{"compound": "BeCdSe4Zn2", "space_group": "No. 111", "method": "PBEsol", "ΔEf [eV atom⁻¹]": -0.64}
{"compound": "Ir4Mg3Zr", "space_group": "No. 123", "method": "PBEsol+SOC", "remark": "doubtful: it includes the strain energy of another functional's geometry", "ΔEf [eV atom⁻¹]": -0.49}
{"compound": "Ba4Lu3O10Y", "space_group": "No. 5", "method": "MACE-MPA-0 (machine-learned potential)", "ΔEf [eV atom⁻¹]": -3.27}
{"compound": "Pt6TaV", "space_group": "No. 65", "method": "AM05", "remark": "doubtful: it includes the strain energy of another functional's geometry", "ΔEf [eV atom⁻¹]": -0.58}
{"compound": "AgAuMgZr", "space_group": "No. 216", "method": "HSE06", "ΔEf [eV atom⁻¹]": -0.39}
{"compound": "Nb2Ti", "space_group": "No. 139", "method": "PET-MAD-S 1.6 (machine-learned potential)", "ΔEf [eV atom⁻¹]": 0.05}
{"compound": "N6Nb3Ta2V", "space_group": "No. 187", "method": "PBEsol", "ΔEf [eV atom⁻¹]": -1.26}
{"compound": "AlLaNi", "space_group": "No. 189", "method": "vdW-DF-cx", "remark": "doubtful: it includes the strain energy of another functional's geometry", "ΔEf [eV atom⁻¹]": -0.47}
{"compound": "calcium orthogermanate", "space_group": "No. 70", "method": "PBEsol", "ΔEf [eV atom⁻¹]": -2.63}
{"compound": "C2Lu3", "space_group": "No. 164", "method": "HSE06", "remark": "doubtful: it includes the strain energy of another functional's geometry", "ΔEf [eV atom⁻¹]": -0.44}
{"compound": "Al2As6Ga2In3Sb", "space_group": "No. 8", "method": "N12", "ΔEf [eV atom⁻¹]": -0.20}
{"compound": "GeHf2SiTi2", "space_group": "No. 99", "method": "r2SCAN", "ΔEf [eV atom⁻¹]": -0.76}
{"compound": "CrSi2", "space_group": "Fddd", "method": "rev-vdW-DF2", "ΔEf [eV atom⁻¹]": -0.29, "experiment": "CrSi2 (P6222): formation enthalpy -23.1 kcal/mol (298 K)"}
{"compound": "Al2S2Se", "space_group": "No. 71", "method": "HSE06", "ΔEf [eV atom⁻¹]": -1.00}
{"compound": "MgSe4Zn3", "space_group": "No. 6", "method": "WC", "remark": "doubtful: it includes the strain energy of another functional's geometry", "ΔEf [eV atom⁻¹]": -0.79}
{"compound": "MgGa2Ge", "space_group": "P4/mmm", "method": "PBEsol+D3(BJ)", "ΔEf [eV atom⁻¹]": -0.10}